First-principles data

Cu$_{2}$O(100) with a bridging OH density of 5.6 nm⁻², as a model of the native oxide on Cu, reaction O-H* + MoOCl4 → O-MoOCl3* + HCl, 1.43 nm² periodic slab model by r2SCAN+rVV10 (remark: this method missed its lab check on barriers; a spin crossing wasn't calculated) => transition-state energy (relative to the separated reactants) -2.22 eV
the reaction Ru(acac)(CO)2* → Ru(acac)(CO)* + CO* on Ru(10-15), acac: acetylacetonate by harmonic transition-state theory on rev-vdW-DF2 (remark: this method missed its lab check on barriers; the barrier may be too low, as DFT didn't follow the whole path) => log10 of the forward rate constant in s⁻¹ (200 °C) 8.8, log10 of the forward rate constant in s⁻¹ (300 °C) 9.2, log10 of the forward rate constant in s⁻¹ (400 °C) 9.5, log10 of the backward rate constant in s⁻¹ (300 °C, per site at unit coverages) 4.7
low-density a-InGaZnO$_{4}$ model with ρ = 4.75 g·cm⁻³, O atom (bonded to 2 In and 1 Ga; 3.16 Å from the defect) at interstitial H (charge +1; as a hydroxyl; nearest metals Zn at 2.4 Å, In at 2.5 Å, Zn at 2.6 Å, Ga at 3.3 Å and Ga at 3.7 Å) by HSE06 on r2SCAN geometries (remark: such values missed their lab check; a learned potential made the glass) => quadrupole coupling C_Q of ¹⁷O 5.16 MHz
zinc-blende GaP (space group F-43m), vacancy of Ga next to a vacancy of P, charge -3, spin 1/2, about Cs symmetry, nucleus: P with 4 Ga at 2.36 to 2.37 Å, 6.03 Å from the atom with the most spin, mean of 2 alike by r2SCAN on HSE06 geometries => net spin on the atom (in its Voronoi cell) 0.018 electrons
reaction Al(C2H5)(acac)* → Al(acac)* + C2H5* on Al/Sc-terminated Al3Sc(111), acac: acetylacetonate by rev-vdW-DF2 (remark: this method missed its lab check) => activation barrier from the adsorbed reactant 0.99 eV
zinc-blende gallium arsenide, V$_\text{As}$-V$_\text{Ga}$ associate, charge -1, spin 1/2, about Cs symmetry, nucleus: As with 4 Ga at 2.45 to 2.47 Å, 2.47 Å from the atom with the most spin by HSE06 (remark: this charge is never the stable one; the isotropic part lacks core polarization; in a test radical the isotropic part was over 25% off the all-electron value) => isotropic ⁷⁵As hyperfine coupling a 71.0 MHz, axial ⁷⁵As hyperfine coupling b (A∥ = a + 2b) 17.2 MHz
loss of one H atom from adsorbed CH$_{2}$NCH to the Al/Ir-terminated IrAl(110) surface, leaving CHNCH* and H* by harmonic transition-state theory on optB88-vdW//rev-vdW-DF2 (remark: the same calculation in rev-vdW-DF2 missed its lab check on barriers) => log10 of the forward rate constant in s⁻¹ (200 °C) 7.7, log10 of the forward rate constant in s⁻¹ (300 °C) 8.7, log10 of the forward rate constant in s⁻¹ (400 °C) 9.4, log10 of the backward rate constant in s⁻¹ (300 °C, per site at unit coverages) 4.6
dehydrated a-SiO$_{2}$ surface carrying free OH groups (1.4 per nm²) alongside strained, exposed Si atoms, C atom (in C3H6O; bonded to O and 2 C, and to O of the surface) of reacted acetone (inserted into a surface Si-O bond), areal coverage of 0.69 per square nanometer by r2SCAN+rVV10 (remark: one small patch, and a learned potential made the glass; the surface is metastable, as it has a lower form; other products may be lower) => bond length C-O 1.44 Å, bond length C-C 1.51 Å, bond length C-O (to the surface) 1.42 Å, height above the adsorbate-free surface's top heavy atom -0.4 Å